DFT results

1. bare Mo(110) versus amorphous Si3N4 with 4.3 NH2 and 4.3 NH per nm², initial uptake of Mo(CO)6 after the inhibitor ethanol (100 Pa; a layer with a one-molecule gap in each cell wherever it stays), precursor at 10 Pa: transition-state theory on optB88-vdW//r2SCAN+rVV10 (no better than guessing on published processes) (remark: r2SCAN+rVV10 missed its lab check on sticking probabilities; first steps on ideal surfaces, not a film's selectivity; one patch of a glass that a learned potential made; the slab has a lower form; this approach missed its lab check on selectivity; uptake on Mo(110) is rough; uptake on Si3N4 is rough) lg of the substrate-to-substrate uptake rate ratio, Mo(110) divided by Si3N4, T = 150 °C 10.4, lg of the substrate-to-substrate uptake rate ratio, Mo(110) divided by Si3N4, T = 250 °C 9.2, lg of the substrate-to-substrate uptake rate ratio, Mo(110) divided by Si3N4, T = 350 °C 8.4